Relaxed structures from a DFT study of the reaction Ta(NtBu)(NEt2)3 → Ta(NtBu)(NEt2)2* + NEt2* (dissociative adsorption) on bare TiN(100)

They can include metastable forms and reference structures, such as a clean host or a free molecule. Learned potentials proposed many of the starting structures, and made any amorphous part.

A slab (C16H39N56TaTi52), relaxed in r2SCAN+rVV10 with the first 52 atoms held:
164
Lattice="10.77 0 0 0 10.77 0 0 0 27.5" pbc="T T F"
N 0 0 6
Ti 2.071 0.414 6
N 4.142 0.828 6
Ti 6.213 1.243 6
N 8.285 1.657 6
Ti 10.356 2.071 6
N 1.657 2.485 6
Ti 3.728 2.9 6
N 5.799 3.314 6
Ti 7.87 3.728 6
N 9.941 4.142 6
Ti 1.243 4.557 6
N 3.314 4.971 6
Ti 5.385 5.385 6
N 7.456 5.799 6
Ti 9.527 6.213 6
N 0.828 6.628 6
Ti 2.9 7.042 6
N 4.971 7.456 6
Ti 7.042 7.87 6
N 9.113 8.285 6
Ti 0.414 8.699 6
N 2.485 9.113 6
Ti 4.557 9.527 6
N 6.628 9.941 6
Ti 8.699 10.356 6
Ti 0 0 8.112
N 2.071 0.414 8.112
Ti 4.142 0.828 8.112
N 6.213 1.243 8.112
Ti 8.285 1.657 8.112
N 10.356 2.071 8.112
Ti 1.657 2.485 8.112
N 3.728 2.9 8.112
Ti 5.799 3.314 8.112
N 7.87 3.728 8.112
Ti 9.941 4.142 8.112
N 1.243 4.557 8.112
Ti 3.314 4.971 8.112
N 5.385 5.385 8.112
Ti 7.456 5.799 8.112
N 9.527 6.213 8.112
Ti 0.828 6.628 8.112
N 2.9 7.042 8.112
Ti 4.971 7.456 8.112
N 7.042 7.87 8.112
Ti 9.113 8.285 8.112
N 0.414 8.699 8.112
Ti 2.485 9.113 8.112
N 4.557 9.527 8.112
Ti 6.628 9.941 8.112
N 8.699 10.356 8.112
Ti 2.049 0.444 10.222
N 4.141 0.831 10.226
Ti 6.239 1.244 10.23
Ti 3.699 2.899 10.223
N 5.803 3.312 10.234
Ti 7.91 3.7 10.229
Ti 1.226 4.528 10.242
N 3.31 4.967 10.228
Ti 5.393 5.383 10.218
N 7.46 5.791 10.233
Ti 9.538 6.172 10.236
N 0.829 6.619 10.23
Ti 2.896 7.027 10.227
N 4.97 7.454 10.232
Ti 7.042 7.878 10.217
N 9.113 8.282 10.233
Ti 0.412 8.698 10.22
N 2.484 9.115 10.235
Ti 4.556 9.527 10.218
N 6.629 9.944 10.223
Ti 8.697 10.392 10.229
N 10.764 0.013 10.27
N 8.293 1.659 10.267
N 1.648 2.488 10.266
N 9.946 4.136 10.28
Ti 10.353 2.094 10.46
Ti 4.135 0.819 12.213
Ti 5.793 3.318 12.214
Ti 3.342 4.988 12.226
Ti 7.438 5.804 12.223
Ti 0.832 6.644 12.234
Ti 4.971 7.456 12.224
Ti 9.096 8.271 12.211
Ti 2.505 9.099 12.222
Ti 6.616 9.922 12.227
N 2.079 0.393 12.344
N 6.187 1.239 12.331
N 3.758 2.904 12.333
N 7.848 3.735 12.345
N 9.517 6.237 12.348
Ti 0.021 10.676 12.27
Ti 8.228 1.628 12.42
Ti 1.727 2.53 12.421
N 1.268 4.575 12.356
N 5.392 5.387 12.376
N 2.908 7.045 12.389
N 7.038 7.866 12.384
N 0.415 8.69 12.397
N 4.548 9.521 12.377
N 8.692 10.33 12.36
Ti 9.922 4.199 12.467
N 10.365 2.055 12.59
H 6.066 10.691 14.235
H 3.68 1.488 14.423
H 3.589 5.152 14.448
H 0.812 5.983 14.387
H 8.237 6.259 14.451
Ta 10.342 2.212 14.616
N 8.177 1.594 14.686
H 6.145 2.148 14.715
N 1.843 2.52 14.651
H 7.309 3.474 14.705
N 9.967 4.09 14.659
H 2.28 0.478 14.752
H 10.411 7.279 14.764
H 8.707 10.355 14.775
H 4.346 3.613 14.909
C 2.749 1.418 15.032
C 7.105 2.495 15.139
C 0.12 6.374 15.141
C 6.597 10.389 15.145
C 3.589 4.342 15.193
H 1.461 4.478 15.164
H 6.665 9.298 15.182
C 7.986 0.242 15.259
H 0.53 9.811 15.3
C 2.201 3.731 15.402
C 9.85 5.274 15.532
C 8.442 5.886 15.458
H 7.678 5.166 15.75
H 0.745 6.66 15.989
H 5.93 10.702 15.951
N 10.669 0.842 16.108
H 3.924 4.837 16.11
H 8.376 6.747 16.13
H 8.242 0.252 16.32
C 0.394 10.26 16.293
C 3.229 1.332 16.476
H 2.092 3.521 16.475
H 3.802 0.408 16.586
C 6.903 2.641 16.645
H 9.325 9.123 16.657
H 3.884 2.158 16.756
H 6.075 3.329 16.829
H 1.393 10.264 16.758
H 9.768 2.484 16.97
C 10.085 4.95 17.019
H 6.657 1.694 17.129
H 7.785 3.049 17.136
C 10.284 9.33 17.133
H 2.401 1.297 17.176
H 0.274 4.457 17.176
C 10.156 1.503 17.291
H 0.032 8.381 17.276
H 9.29 4.322 17.42
H 10.082 5.877 17.598
H 9.267 0.989 17.691
H 10.088 9.743 18.124
H 1.122 2.466 18.206
C 0.336 1.755 18.46
H 0.809 0.83 18.796
H 10.543 2.165 19.302

A slab (C16H39N56TaTi52), relaxed in r2SCAN+rVV10 with the first 52 atoms held:
164
Lattice="10.77 0 0 0 10.77 0 0 0 27.5" pbc="T T F"
N 0 0 6
Ti 2.071 0.414 6
N 4.142 0.828 6
Ti 6.213 1.243 6
N 8.285 1.657 6
Ti 10.356 2.071 6
N 1.657 2.485 6
Ti 3.728 2.9 6
N 5.799 3.314 6
Ti 7.87 3.728 6
N 9.941 4.142 6
Ti 1.243 4.557 6
N 3.314 4.971 6
Ti 5.385 5.385 6
N 7.456 5.799 6
Ti 9.527 6.213 6
N 0.828 6.628 6
Ti 2.9 7.042 6
N 4.971 7.456 6
Ti 7.042 7.87 6
N 9.113 8.285 6
Ti 0.414 8.699 6
N 2.485 9.113 6
Ti 4.557 9.527 6
N 6.628 9.941 6
Ti 8.699 10.356 6
Ti 0 0 8.112
N 2.071 0.414 8.112
Ti 4.142 0.828 8.112
N 6.213 1.243 8.112
Ti 8.285 1.657 8.112
N 10.356 2.071 8.112
Ti 1.657 2.485 8.112
N 3.728 2.9 8.112
Ti 5.799 3.314 8.112
N 7.87 3.728 8.112
Ti 9.941 4.142 8.112
N 1.243 4.557 8.112
Ti 3.314 4.971 8.112
N 5.385 5.385 8.112
Ti 7.456 5.799 8.112
N 9.527 6.213 8.112
Ti 0.828 6.628 8.112
N 2.9 7.042 8.112
Ti 4.971 7.456 8.112
N 7.042 7.87 8.112
Ti 9.113 8.285 8.112
N 0.414 8.699 8.112
Ti 2.485 9.113 8.112
N 4.557 9.527 8.112
Ti 6.628 9.941 8.112
N 8.699 10.356 8.112
N 10.769 0 10.222
Ti 2.066 0.417 10.224
N 4.143 0.828 10.234
Ti 6.215 1.252 10.22
N 8.286 1.66 10.234
Ti 10.356 2.095 10.233
N 1.653 2.487 10.224
Ti 3.718 2.898 10.217
N 5.806 3.317 10.23
Ti 7.897 3.765 10.23
Ti 1.204 4.551 10.231
N 3.314 4.971 10.23
Ti 5.425 5.393 10.233
Ti 2.895 7.04 10.218
N 4.978 7.458 10.229
Ti 7.076 7.853 10.238
Ti 0.387 8.681 10.227
N 2.482 9.113 10.236
Ti 4.567 9.526 10.219
N 6.633 9.939 10.236
Ti 8.707 10.326 10.228
N 9.937 4.149 10.264
N 7.463 5.803 10.281
N 0.816 6.622 10.266
N 9.115 8.276 10.263
Ti 9.507 6.211 10.453
Ti 0.013 0 12.222
Ti 4.147 0.825 12.226
Ti 8.27 1.651 12.213
Ti 1.677 2.478 12.238
Ti 5.793 3.29 12.222
Ti 3.326 4.962 12.205
Ti 4.954 7.474 12.224
Ti 2.498 9.129 12.222
Ti 6.612 9.955 12.227
N 10.355 2.048 12.327
N 7.857 3.706 12.346
N 5.356 5.377 12.335
Ti 0.92 6.645 12.266
N 7.021 7.886 12.347
N 8.688 10.378 12.329
N 2.082 0.41 12.377
N 6.211 1.241 12.393
N 3.733 2.898 12.374
Ti 9.96 4.087 12.411
N 1.266 4.554 12.364
Ti 7.373 5.782 12.443
N 2.908 7.045 12.393
Ti 9.109 8.343 12.408
N 0.436 8.711 12.363
N 4.557 9.533 12.391
N 9.537 6.216 12.627
H 9.844 0.091 14.242
H 0.779 1.976 14.283
H 5.228 4.136 14.332
H 4.808 6.554 14.313
H 9.357 2.029 14.623
H 2.331 2.8 14.644
N 9.98 4.041 14.657
N 7.453 5.795 14.727
Ta 9.305 6.173 14.65
N 9.093 8.399 14.661
H 7.037 8.563 14.701
H 7.862 10.118 14.659
H 8.087 3.234 14.763
H 0.384 8.478 14.829
H 0.777 10.695 14.789
H 1.154 4.725 14.859
C 1.312 2.603 15.002
C 10.503 10.488 15.034
C 9.081 2.973 15.117
C 7.887 9.108 15.108
C 0.553 3.908 15.252
C 5.631 4.2 15.345
C 5.2 6.65 15.328
C 10.3 8.999 15.254
H 1.772 6.837 15.398
H 6.336 3.389 15.523
H 5.585 7.654 15.496
C 6.271 5.579 15.584
H 10.253 0.318 15.911
H 1.415 1.989 15.899
H 4.783 4.061 16.023
H 4.349 6.496 15.993
N 10.665 6.418 16.194
H 0.479 4.067 16.329
H 10.32 8.794 16.326
C 1.291 6.775 16.383
C 9.041 2.703 16.616
C 7.717 9.282 16.612
H 8.275 1.95 16.826
H 2.445 4.942 16.773
H 1.369 7.792 16.805
H 6.734 9.713 16.821
H 9.99 2.321 16.997
H 8.465 9.953 17.039
C 6.572 5.633 17.09
H 7.786 8.328 17.134
H 8.797 3.602 17.183
H 8.897 5.99 17.163
C 2.126 5.852 17.283
H 7.254 4.839 17.39
C 9.955 6.131 17.421
H 6.983 6.597 17.387
H 5.641 5.49 17.645
H 3.02 6.382 17.617
H 10.259 5.161 17.856
H 1.581 5.554 18.179
H 9.708 8.163 18.191
C 10.032 7.18 18.532
H 0.278 7.278 18.916
H 9.392 6.882 19.367

A slab (C16H39N56TaTi52), relaxed in r2SCAN+rVV10 with the first 52 atoms held:
164
Lattice="10.77 0 0 0 10.77 0 0 0 27.5" pbc="T T F"
N 0 0 6
Ti 2.071 0.414 6
N 4.142 0.828 6
Ti 6.213 1.243 6
N 8.285 1.657 6
Ti 10.356 2.071 6
N 1.657 2.485 6
Ti 3.728 2.9 6
N 5.799 3.314 6
Ti 7.87 3.728 6
N 9.941 4.142 6
Ti 1.243 4.557 6
N 3.314 4.971 6
Ti 5.385 5.385 6
N 7.456 5.799 6
Ti 9.527 6.213 6
N 0.828 6.628 6
Ti 2.9 7.042 6
N 4.971 7.456 6
Ti 7.042 7.87 6
N 9.113 8.285 6
Ti 0.414 8.699 6
N 2.485 9.113 6
Ti 4.557 9.527 6
N 6.628 9.941 6
Ti 8.699 10.356 6
Ti 0 0 8.112
N 2.071 0.414 8.112
Ti 4.142 0.828 8.112
N 6.213 1.243 8.112
Ti 8.285 1.657 8.112
N 10.356 2.071 8.112
Ti 1.657 2.485 8.112
N 3.728 2.9 8.112
Ti 5.799 3.314 8.112
N 7.87 3.728 8.112
Ti 9.941 4.142 8.112
N 1.243 4.557 8.112
Ti 3.314 4.971 8.112
N 5.385 5.385 8.112
Ti 7.456 5.799 8.112
N 9.527 6.213 8.112
Ti 0.828 6.628 8.112
N 2.9 7.042 8.112
Ti 4.971 7.456 8.112
N 7.042 7.87 8.112
Ti 9.113 8.285 8.112
N 0.414 8.699 8.112
Ti 2.485 9.113 8.112
N 4.557 9.527 8.112
Ti 6.628 9.941 8.112
N 8.699 10.356 8.112
Ti 2.054 0.446 10.232
N 4.142 0.83 10.222
Ti 6.236 1.241 10.235
Ti 3.698 2.889 10.228
N 5.803 3.312 10.232
Ti 7.91 3.7 10.231
Ti 1.224 4.52 10.24
N 3.31 4.966 10.234
Ti 5.395 5.383 10.215
N 7.459 5.792 10.23
Ti 9.536 6.172 10.234
N 0.83 6.619 10.231
Ti 2.897 7.034 10.217
N 4.97 7.456 10.232
Ti 7.04 7.881 10.216
N 9.113 8.283 10.229
Ti 0.413 8.704 10.219
N 2.484 9.118 10.235
Ti 4.558 9.535 10.223
N 6.629 9.945 10.224
Ti 8.694 10.394 10.231
N 10.765 0.013 10.269
N 8.292 1.659 10.263
N 1.648 2.484 10.268
N 9.946 4.134 10.281
Ti 10.354 2.092 10.459
Ti 4.143 0.817 12.228
Ti 5.794 3.327 12.209
Ti 3.332 4.993 12.218
Ti 7.434 5.806 12.222
Ti 0.846 6.642 12.228
Ti 4.967 7.451 12.223
Ti 9.102 8.271 12.203
Ti 2.501 9.1 12.221
Ti 6.619 9.919 12.238
N 6.188 1.241 12.33
N 3.755 2.917 12.333
N 7.847 3.739 12.346
N 9.515 6.24 12.335
Ti 0.02 10.675 12.269
N 2.082 0.394 12.368
Ti 8.224 1.631 12.408
Ti 1.734 2.505 12.43
Ti 9.921 4.221 12.448
N 1.264 4.578 12.358
N 5.385 5.388 12.386
N 2.907 7.043 12.389
N 7.04 7.863 12.372
N 0.417 8.689 12.393
N 4.552 9.513 12.371
N 8.696 10.33 12.364
N 10.355 2.059 12.614
H 6.102 0.023 14.299
H 4.246 1.765 14.286
H 10.578 6.814 14.281
H 8.208 6.329 14.39
H 3.954 0.009 14.548
Ta 10.28 2.266 14.635
N 1.754 2.486 14.637
H 6.948 9.241 14.601
N 8.171 1.584 14.666
H 6.151 2.183 14.668
H 4.239 3.967 14.677
N 9.926 4.129 14.712
H 1.75 4.539 14.732
H 7.344 3.47 14.752
H 1.802 0.439 14.923
H 8.868 10.412 14.887
C 3.834 1.015 14.966
C 6.742 10.245 14.994
C 7.102 2.48 15.133
C 8.039 0.24 15.261
C 2.365 1.304 15.262
C 2.154 3.723 15.326
C 10.734 6.429 15.289
C 8.316 5.91 15.394
H 0.996 6.108 15.425
H 0.22 9.802 15.483
C 3.635 3.978 15.59
H 7.532 5.178 15.581
C 9.72 5.308 15.582
H 4.462 1.053 15.857
H 6.136 10.101 15.891
H 3.742 4.966 16.047
H 10.554 7.269 15.962
H 8.171 6.742 16.09
N 10.559 0.935 16.2
H 8.182 0.322 16.34
H 2.224 1.363 16.345
H 4.058 3.25 16.282
H 1.654 3.771 16.308
C 0.191 10.331 16.445
C 6.876 2.547 16.64
H 1.225 10.289 16.83
H 6.179 3.356 16.866
H 6.45 1.624 17.039
H 9.111 9.291 17.021
H 9.91 2.684 17.066
C 9.85 5.008 17.085
H 7.8 2.744 17.179
H 0.041 4.552 17.327
C 10.225 1.683 17.39
H 9.044 4.365 17.438
C 10.099 9.523 17.421
H 9.779 5.944 17.643
H 10.605 8.581 17.645
H 9.333 1.272 17.895
H 1.407 2.415 18.037
C 0.557 1.859 18.435
H 9.963 10.041 18.371
H 0.925 0.894 18.789
H 0.168 2.405 19.299

A slab (C16H39N56TaTi52), relaxed in r2SCAN+rVV10 with the first 52 atoms held:
164
Lattice="10.77 0 0 0 10.77 0 0 0 27.5" pbc="T T F"
N 0 0 6
Ti 2.071 0.414 6
N 4.142 0.828 6
Ti 6.214 1.243 6
N 8.285 1.657 6
Ti 10.356 2.071 6
N 1.657 2.485 6
Ti 3.728 2.9 6
N 5.799 3.314 6
Ti 7.87 3.728 6
N 9.942 4.142 6
Ti 1.243 4.557 6
N 3.314 4.971 6
Ti 5.385 5.385 6
N 7.456 5.799 6
Ti 9.527 6.214 6
N 0.828 6.628 6
Ti 2.9 7.042 6
N 4.971 7.456 6
Ti 7.042 7.87 6
N 9.113 8.285 6
Ti 0.414 8.699 6
N 2.485 9.113 6
Ti 4.557 9.527 6
N 6.628 9.942 6
Ti 8.699 10.356 6
Ti 0 0 8.112
N 2.071 0.414 8.112
Ti 4.142 0.828 8.112
N 6.214 1.243 8.112
Ti 8.285 1.657 8.112
N 10.356 2.071 8.112
Ti 1.657 2.485 8.112
N 3.728 2.9 8.112
Ti 5.799 3.314 8.112
N 7.87 3.728 8.112
Ti 9.942 4.142 8.112
N 1.243 4.557 8.112
Ti 3.314 4.971 8.112
N 5.385 5.385 8.112
Ti 7.456 5.799 8.112
N 9.527 6.214 8.112
Ti 0.828 6.628 8.112
N 2.9 7.042 8.112
Ti 4.971 7.456 8.112
N 7.042 7.87 8.112
Ti 9.113 8.285 8.112
N 0.414 8.699 8.112
Ti 2.485 9.113 8.112
N 4.557 9.527 8.112
Ti 6.628 9.942 8.112
N 8.699 10.356 8.112
N -0.001 0 10.24
Ti 2.071 0.419 10.229
N 4.142 0.828 10.245
Ti 6.214 1.244 10.227
N 8.285 1.656 10.235
Ti 10.356 2.072 10.237
N 1.657 2.486 10.239
Ti 3.728 2.9 10.231
N 5.799 3.315 10.234
Ti 7.87 3.722 10.233
N 9.942 4.142 10.244
Ti 1.244 4.554 10.231
N 3.314 4.972 10.242
Ti 5.386 5.388 10.234
N 7.457 5.797 10.242
Ti 9.527 6.211 10.226
N 0.83 6.627 10.245
Ti 2.904 7.044 10.233
N 4.97 7.455 10.237
Ti 7.036 7.869 10.229
N 9.113 8.284 10.243
Ti 0.417 8.699 10.227
N 2.485 9.115 10.24
Ti 4.554 9.523 10.235
N 6.626 9.941 10.239
Ti 8.697 10.358 10.229
Ti 4.143 0.83 12.245
Ti 8.281 1.652 12.242
Ti 1.66 2.484 12.249
Ti 5.801 3.315 12.236
Ti 9.944 4.141 12.239
Ti 3.312 4.975 12.235
Ti 7.459 5.799 12.236
Ti 0.828 6.63 12.241
Ti 9.112 8.283 12.237
Ti 2.485 9.117 12.24
Ti 6.625 9.942 12.232
Ti 10.765 10.767 12.232
Ti 4.972 7.453 12.251
N 2.071 0.416 12.371
N 6.212 1.24 12.373
N 10.355 2.069 12.4
N 3.731 2.901 12.383
N 7.872 3.73 12.393
N 1.243 4.559 12.395
N 5.387 5.384 12.395
N 9.528 6.213 12.397
N 2.897 7.042 12.396
N 7.045 7.869 12.381
N 0.413 8.7 12.397
N 4.555 9.533 12.389
N 8.697 10.35 12.388
H 5.93 3.001 14.491
H 4.963 8.13 14.513
H 8.066 1.882 14.622
H 2.668 2.897 14.732
H 1.144 1.965 14.762
H 7.681 0.176 14.885
H 3.016 9.571 14.903
H 1.59 10.595 14.892
H 7.469 8.5 14.981
H 5.294 6.455 15.071
C 7.753 1.145 15.385
C 1.856 2.535 15.371
C 4.975 7.454 15.379
C 2.38 10.196 15.542
C 6.05 2.892 15.587
H 7.989 3.858 15.611
H 1.316 3.398 15.769
H 6.625 4.953 15.783
H 7.695 6.962 15.823
H 3.951 7.395 15.755
N 6.442 1.531 15.895
C 7.367 7.999 15.947
H 9.786 0.739 15.989
H 5.044 3.082 15.989
N 3.201 0.521 16.052
C 7.005 3.972 16.071
H 1.155 8.533 16.181
C 8.845 1.066 16.445
C 5.912 8.071 16.428
C 2.421 1.675 16.499
C 1.76 9.327 16.63
N 5.545 9.446 16.605
H 8.024 8.488 16.67
Ta 5.067 0.375 16.784
H 9.01 2.031 16.927
H 3.059 2.31 17.13
H 8.566 0.342 17.215
H 1.603 1.35 17.159
H 7.12 3.942 17.156
H 2.544 8.868 17.238
H 1.11 9.908 17.289
H 6.01 6.265 17.641
C 5.767 7.324 17.759
H 4.742 7.407 18.128
H 5.028 2.83 18.275
H 6.44 7.752 18.505
N 5.027 0.785 18.733
H 7.338 2.244 18.992
C 5.188 2.176 19.144
H 5.104 9.629 19.499
H 2.708 10.277 19.486
C 6.565 2.482 19.725
C 4.811 10.625 19.835
H 4.404 2.455 19.863
H 6.647 3.539 19.992
C 3.359 10.593 20.304
H 3.024 0.806 20.641
H 6.757 1.895 20.624
H 5.466 0.108 20.68
H 3.235 9.895 21.136

A slab (C16H39N56TaTi52), relaxed in r2SCAN+rVV10 with the first 52 atoms held:
164
Lattice="10.77 0 0 0 10.77 0 0 0 27.5" pbc="T T F"
N 0 0 6
Ti 2.071 0.414 6
N 4.142 0.828 6
Ti 6.213 1.243 6
N 8.285 1.657 6
Ti 10.356 2.071 6
N 1.657 2.485 6
Ti 3.728 2.9 6
N 5.799 3.314 6
Ti 7.87 3.728 6
N 9.941 4.142 6
Ti 1.243 4.557 6
N 3.314 4.971 6
Ti 5.385 5.385 6
N 7.456 5.799 6
Ti 9.527 6.213 6
N 0.828 6.628 6
Ti 2.9 7.042 6
N 4.971 7.456 6
Ti 7.042 7.87 6
N 9.113 8.285 6
Ti 0.414 8.699 6
N 2.485 9.113 6
Ti 4.557 9.527 6
N 6.628 9.941 6
Ti 8.699 10.356 6
Ti 0 0 8.112
N 2.071 0.414 8.112
Ti 4.142 0.828 8.112
N 6.213 1.243 8.112
Ti 8.285 1.657 8.112
N 10.356 2.071 8.112
Ti 1.657 2.485 8.112
N 3.728 2.9 8.112
Ti 5.799 3.314 8.112
N 7.87 3.728 8.112
Ti 9.941 4.142 8.112
N 1.243 4.557 8.112
Ti 3.314 4.971 8.112
N 5.385 5.385 8.112
Ti 7.456 5.799 8.112
N 9.527 6.213 8.112
Ti 0.828 6.628 8.112
N 2.9 7.042 8.112
Ti 4.971 7.456 8.112
N 7.042 7.87 8.112
Ti 9.113 8.285 8.112
N 0.414 8.699 8.112
Ti 2.485 9.113 8.112
N 4.557 9.527 8.112
Ti 6.628 9.941 8.112
N 8.699 10.356 8.112
N 0.008 0.011 10.234
Ti 6.178 1.243 10.204
N 8.287 1.664 10.234
Ti 10.387 2.102 10.247
N 5.799 3.312 10.241
Ti 7.906 3.736 10.242
Ti 5.382 5.373 10.217
N 7.457 5.8 10.221
Ti 9.537 6.196 10.211
N 0.831 6.62 10.247
Ti 2.898 7.022 10.22
N 4.969 7.457 10.227
Ti 7.042 7.872 10.216
N 9.114 8.289 10.226
Ti 0.417 8.703 10.218
N 2.486 9.116 10.231
Ti 4.553 9.554 10.201
N 6.63 9.945 10.224
Ti 8.7 10.374 10.217
Ti 2.098 0.448 10.256
N 4.143 0.831 10.274
N 1.656 2.482 10.275
Ti 3.698 2.872 10.257
N 9.942 4.149 10.268
N 3.306 4.954 10.265
Ti 1.226 4.529 10.414
Ti 8.287 1.644 12.214
Ti 5.812 3.308 12.223
Ti 7.434 5.828 12.222
Ti 0.814 6.733 12.243
Ti 4.979 7.463 12.207
Ti 9.093 8.301 12.208
Ti 2.505 9.117 12.213
Ti 6.642 9.937 12.217
Ti 10.748 10.733 12.225
N 6.238 1.248 12.313
Ti 3.405 4.999 12.266
N 9.514 6.26 12.308
N 4.566 9.489 12.294
N 2.096 0.371 12.376
N 10.336 2.059 12.352
Ti 1.657 2.392 12.412
N 3.748 2.892 12.434
N 7.835 3.727 12.381
Ti 9.838 4.187 12.428
N 5.395 5.391 12.38
N 2.912 7.049 12.39
N 7.039 7.883 12.382
N 0.413 8.705 12.391
N 8.696 10.362 12.381
Ti 4.222 0.784 12.536
N 1.236 4.556 12.522
H 0.842 10.499 14.422
N 4.598 0.448 14.512
Ta 1.062 4.428 14.526
H 7.368 5.86 14.497
N 9.96 4.52 14.617
H 3.225 9.672 14.649
H 7.689 1.148 14.703
H 10.089 1.817 14.658
N 1.284 2.414 14.757
H 7.553 3.427 14.826
H 8.802 6.881 14.827
H 5.632 2.208 14.914
H 4.55 6.45 14.99
H 0.665 7.086 15.024
H 2.314 7.671 15.001
H 5.507 8.599 15.017
H 7.014 10.324 14.988
H 4.645 4.698 15.07
C 8.152 6.103 15.229
C 7 0.587 15.337
C 5.57 1.18 15.296
C 0.174 1.614 15.298
H 3.171 1.629 15.259
H 3.079 3.332 15.319
C 3.994 10.151 15.272
C 0.434 0.12 15.361
C 2.5 2.424 15.595
C 8.951 4.855 15.624
C 1.602 7.092 15.608
H 10.274 10.362 15.589
C 4.55 5.603 15.678
C 7.983 3.687 15.794
N 2.051 5.705 15.752
C 4.924 9.068 15.817
H 7.614 6.506 16.092
H 1.173 10.63 16.119
H 3.442 10.562 16.143
H 8.501 2.817 16.195
H 7.419 0.599 16.348
H 5.207 1.278 16.335
H 10.676 1.972 16.301
H 5.44 5.678 16.307
H 4.339 8.292 16.316
H 7.173 3.952 16.481
C 3.285 5.583 16.523
H 5.624 9.472 16.551
H 0.561 8.559 16.823
H 10.236 6.022 16.933
C 1.344 7.811 16.939
C 9.612 5.132 16.98
C 2.284 2.394 17.102
H 3.261 4.664 17.111
H 10.238 4.287 17.278
H 3.33 6.395 17.257
H 2.234 8.327 17.303
H 1.84 1.453 17.426
H 1.642 3.209 17.454
H 3.249 2.485 17.605
H 1.028 7.104 17.708
H 8.854 5.283 17.754

A slab (C16H39N56TaTi52), relaxed in r2SCAN+rVV10 with the first 52 atoms held:
164
Lattice="10.77 0 0 0 10.77 0 0 0 27.5" pbc="T T F"
N 0 0 6
Ti 2.071 0.414 6
N 4.142 0.828 6
Ti 6.213 1.243 6
N 8.285 1.657 6
Ti 10.356 2.071 6
N 1.657 2.485 6
Ti 3.728 2.9 6
N 5.799 3.314 6
Ti 7.87 3.728 6
N 9.941 4.142 6
Ti 1.243 4.557 6
N 3.314 4.971 6
Ti 5.385 5.385 6
N 7.456 5.799 6
Ti 9.527 6.213 6
N 0.828 6.628 6
Ti 2.9 7.042 6
N 4.971 7.456 6
Ti 7.042 7.87 6
N 9.113 8.285 6
Ti 0.414 8.699 6
N 2.485 9.113 6
Ti 4.557 9.527 6
N 6.628 9.941 6
Ti 8.699 10.356 6
Ti 0 0 8.112
N 2.071 0.414 8.112
Ti 4.142 0.828 8.112
N 6.213 1.243 8.112
Ti 8.285 1.657 8.112
N 10.356 2.071 8.112
Ti 1.657 2.485 8.112
N 3.728 2.9 8.112
Ti 5.799 3.314 8.112
N 7.87 3.728 8.112
Ti 9.941 4.142 8.112
N 1.243 4.557 8.112
Ti 3.314 4.971 8.112
N 5.385 5.385 8.112
Ti 7.456 5.799 8.112
N 9.527 6.213 8.112
Ti 0.828 6.628 8.112
N 2.9 7.042 8.112
Ti 4.971 7.456 8.112
N 7.042 7.87 8.112
Ti 9.113 8.285 8.112
N 0.414 8.699 8.112
Ti 2.485 9.113 8.112
N 4.557 9.527 8.112
Ti 6.628 9.941 8.112
N 8.699 10.356 8.112
N 0.008 0.005 10.243
Ti 2.106 0.417 10.213
Ti 6.172 1.24 10.212
N 8.283 1.661 10.238
Ti 10.38 2.102 10.24
N 1.66 2.486 10.25
N 5.8 3.312 10.242
Ti 7.901 3.735 10.236
Ti 5.358 5.367 10.239
N 7.449 5.797 10.226
Ti 9.535 6.188 10.205
N 0.831 6.619 10.243
Ti 2.903 7.015 10.236
N 4.967 7.454 10.235
Ti 7.039 7.865 10.217
N 9.112 8.285 10.228
Ti 0.417 8.699 10.233
N 2.486 9.106 10.236
Ti 4.548 9.554 10.215
N 6.629 9.942 10.227
Ti 8.699 10.369 10.217
N 4.144 0.828 10.266
Ti 3.713 2.885 10.255
N 9.942 4.147 10.261
Ti 1.238 4.536 10.34
N 3.309 4.958 10.278
Ti 8.3 1.653 12.221
Ti 5.802 3.307 12.226
Ti 7.444 5.818 12.224
Ti 0.808 6.704 12.234
Ti 4.98 7.449 12.218
Ti 9.1 8.298 12.211
Ti 2.495 9.115 12.224
Ti 6.643 9.932 12.214
Ti 10.744 10.734 12.244
N 6.234 1.241 12.31
N 10.338 2.046 12.327
Ti 1.703 2.368 12.305
N 9.515 6.249 12.292
N 4.565 9.507 12.326
N 2.092 0.382 12.398
N 3.76 2.866 12.401
N 7.851 3.723 12.392
N 1.234 4.541 12.435
Ti 3.325 5.007 12.4
N 5.389 5.394 12.384
N 2.897 7.048 12.368
N 7.041 7.876 12.371
N 0.41 8.701 12.413
N 8.696 10.362 12.394
Ti 9.877 4.187 12.481
Ti 4.227 0.786 12.634
Ta 1.185 3.882 14.481
N 10.114 4.457 14.488
H 7.585 5.642 14.482
N 4.635 0.6 14.594
H 5.803 8.763 14.579
H 0.241 0.485 14.652
H 5.69 4.837 14.66
H 8.863 6.876 14.72
H 9.833 1.789 14.816
H 5.801 2.317 14.75
N 2.879 5.075 14.824
H 3.464 9.664 14.807
H 1.84 6.887 14.891
H 3.568 7.072 14.936
H 6.712 0.853 14.983
H 3.884 3.286 15.144
C 5.735 1.325 15.216
C 8.331 6.044 15.179
C 2.749 6.455 15.33
C 4.292 10.163 15.328
C 10.624 1.264 15.354
H 7.9 3.301 15.43
C 5.434 9.163 15.529
N 0.928 2.212 15.629
C 3.839 4.279 15.607
C 9.301 4.942 15.607
C 5.24 4.852 15.652
H 2.962 1.831 16.01
H 5.25 5.889 15.992
H 7.766 6.416 16.038
H 6.285 9.617 16.042
H 5.098 8.321 16.14
C 8.515 3.773 16.199
H 9.224 10.637 16.173
H 1.914 0.502 16.33
H 5.856 4.269 16.334
H 10.74 6.392 16.334
H 3.894 10.415 16.323
C 1.986 1.591 16.429
C 10.027 0.513 16.541
H 9.21 3.04 16.6
H 3.479 4.143 16.637
C 5.663 1.519 16.731
C 10.185 5.531 16.71
C 2.697 6.62 16.845
H 4.774 2.075 17.033
H 7.869 4.114 17.013
H 10.758 10.645 17.04
H 6.541 2.075 17.063
H 0.123 4.777 17.067
H 2.436 7.654 17.081
H 5.659 0.57 17.27
H 9.603 1.188 17.286
H 1.951 5.973 17.304
H 3.658 6.409 17.317
H 9.581 5.857 17.562
C 1.935 1.979 17.902
H 2.052 3.059 18.02
H 0.982 1.702 18.354
H 2.737 1.488 18.462
